Simulation summary

| compound | space group | system | method | remark | result | experiment |
|---|---|---|---|---|---|---|
| CsYV2O6 | P4/mmm | - | DFT (PBE) | - | density of states within about 0.2 eV of the Fermi energy 0.410 states/eV per atom; spin polarisation in the vicinity of the Fermi level 85.91 %; largest local magnetic moment (spin contribution) 0.987 Bohr magnetons | - |
| MoSeTe | - | sheet, +1% biaxial strain in its plane | SevenNet-0 (machine-learned potential) | without LO-TO splitting | highest-frequency Γ mode without LO–TO splitting 276 cm^-1 | - |
| LiI | Fm-3m | - | GW (G0W0@PBE) | - | computed min. direct gap 6.029 eV | band gap 6.1 eV (rock salt, mostly low-temperature values) |
| BaAl2SnO6 | P4/mmm | at 4 GPa | rigid-ion Morse (force field) | - | atomic volume 10.5 A^3/atom | - |
| Sc2GaN3 | C2/m | - | DFT-LDA | doubtful: it includes the strain energy of another functional's geometry | energy relative to the ordered Immm structure -0.631 meV per atom | - |
| MoReS2Se2 | - | 2D sheet, -0.75% in-plane biaxial strain | DFT (PBEsol) | - | nearest-neighbor distance averaged over all atoms 2.418 Å; thickness between the outermost atoms 3.457 Å; minimum first-shell coordination distance d_min of Se 2.501 Å; longest Se–neighbour distance in the first coordination sphere 2.566 Å | - |
| Fe2PCl | P4mm | -1% uniaxial strain parallel to [110] | DFT-LDA | - | magnetic moment 1.05 Bohr magnetons per atom | - |
| Fe3Co | Cmmm | +1.5% uniaxial strain along [010] | DFT (PBE) | - | computed bandgap 0.00 eV | - |
| HfV3N4 | Cmmm | - | r2SCAN meta-GGA | doubtful | density of states within about 0.2 eV of the Fermi energy 0.511 states/eV per atom; spin polarisation in the vicinity of the Fermi level 40.07 %; largest local magnetic moment (spin contribution) 1.552 Bohr magnetons | - |
| GeTaCSn | P3m1 | - | PET-OMAD-S (machine-learned potential) | without LO-TO splitting | highest-frequency Γ mode without LO–TO splitting 674 cm^-1 | - |
| Ce2GaSb4As | I4mm | - | DFT (PBEsol) | - | atomic volume 23.6 A^3/atom | - |
| Al6P3As2Sb | P3m1 | same cell size and shape as Ga6P3As2Sb | PW91 | - | computed min. direct gap 0.446 eV | - |
| Ru5Ir | R32 | -3% uniaxial strain parallel to [11-20] | AM05 | - | density of states within about 0.2 eV of the Fermi energy 0.828 states/eV per atom | - |
| L12 Fe3Ni | Pm-3m | - | PET-OMat-S (machine-learned potential) | - | ΔH_f 0.05 eV atom⁻¹ | - |
| Ta3Mo3N4 | P4mm | -0.5% uniaxial strain parallel to [110] | r2SCAN meta-GGA | - | density of states within about 0.2 eV of the Fermi energy 0.298 states/eV per atom; strain-induced change in total energy 0.569 meV per atom; applied uniaxial stress (σ > 0 for tension) -3.205 GPa | - |
| sodium zinc orthosilicate | C2221 | - | LAK | - | average electron effective mass 0.43 m₀ | - |